Computed values

aeschynite-type CrO6WY; r2SCAN+U; Bader partial charge averaged over Y sites 2.29 e; Bader partial charge averaged over Cr sites 1.92 e; Bader partial charge averaged over W sites 3.20 e; Bader partial charge averaged over O sites -1.23 e
K2MnSe6U2 (C2/m); r2SCAN+rVV10; Bader partial charge averaged over K sites 0.81 e; Bader partial charge averaged over Mn sites 1.21 e; Bader partial charge averaged over U sites 1.96 e; Bader partial charge averaged over Se sites -1.12 e
Y2Zn3Sn (Fmmm); DFT-r2SCAN; Bader partial charge averaged over Y sites 1.59 e; Bader partial charge averaged over Zn sites -0.64 e; Bader partial charge averaged over Sn sites -1.26 e
P2Se7 (P21/c); r2SCAN+rVV10; Bader partial charge averaged over P sites 0.48 e; Bader partial charge averaged over Se sites -0.14 e
H2Na2SSe (Pmc21); DFT-r2SCAN; Bader partial charge averaged over Na sites 0.85 e; Bader partial charge averaged over H sites -0.09 e; Bader partial charge averaged over Se sites -0.74 e; Bader partial charge averaged over S sites -0.78 e
FeRh2Se4 (Cm); DFT-r2SCAN; Bader partial charge averaged over Fe sites 0.94 e; Bader partial charge averaged over Rh sites 0.29 e; Bader partial charge averaged over Se sites -0.38 e
body-centered cubic Zr; DFT-r2SCAN; Bader partial charge averaged over Zr sites 0.00 e
CuGaSi2Sr (I-4m2); DFT-r2SCAN; Bader partial charge averaged over Sr sites 1.36 e; Bader partial charge averaged over Cu sites -0.22 e; Bader partial charge averaged over Ga sites 0.04 e; Bader partial charge averaged over Si sites -0.59 e
Pd2SnBi (Pbcm); DFT-r2SCAN; Bader partial charge averaged over Pd sites -0.52 e; Bader partial charge averaged over Sn sites 0.64 e; Bader partial charge averaged over Bi sites 0.40 e
Cs3O3Sc (P21/c); r2SCAN+rVV10; Bader partial charge averaged over Cs sites 0.79 e; Bader partial charge averaged over Sc sites 1.93 e; Bader partial charge averaged over O sites -1.43 e
Ca19In8N7 (Fm-3m); DFT-r2SCAN; Bader partial charge averaged over Ca sites 1.35 e; Bader partial charge averaged over In sites -1.41 e; Bader partial charge averaged over N sites -2.05 e
Ga6Pb5S15Zn (Ama2); DFT-r2SCAN; Bader partial charge averaged over Pb sites 1.13 e; Bader partial charge averaged over Zn sites 0.97 e; Bader partial charge averaged over Ga sites 1.30 e; Bader partial charge averaged over S sites -0.96 e
Cu8In3Zr (P3m1); DFT-r2SCAN; Bader partial charge averaged over Zr sites 1.54 e; Bader partial charge averaged over Cu sites -0.29 e; Bader partial charge averaged over In sites 0.27 e
Ni5YZn7 (Imm2); DFT-r2SCAN; Bader partial charge averaged over Y sites 1.71 e; Bader partial charge averaged over Ni sites -0.40 e; Bader partial charge averaged over Zn sites 0.04 e
Co2Ge3Tb3 (Cmcm); DFT-r2SCAN; Bader partial charge averaged over Tb sites 1.48 e; Bader partial charge averaged over Co sites -0.50 e; Bader partial charge averaged over Ge sites -1.14 e
La5Ir2O12 (C2/m); DFT-r2SCAN; Bader partial charge averaged over La sites 2.16 e; Bader partial charge averaged over Ir sites 1.87 e; Bader partial charge averaged over O sites -1.21 e